First-principles data

With r2SCAN+rVV10, we obtain for melt-quenched amorphous hafnium magnesium strontium oxynitride (Hf₀.₈Mg₀.₁₂Sr₀.₀₈O₁.₆₄₃N₀.₁₀₅) (remark: a learned potential made the glass; this method failed its lab check; its conductivities tend to be low) a thermal conductivity at 300 K from Allen-Feldman theory of 0.804 W/m-K and a D_th at 300 K of 0.322 mm²/s.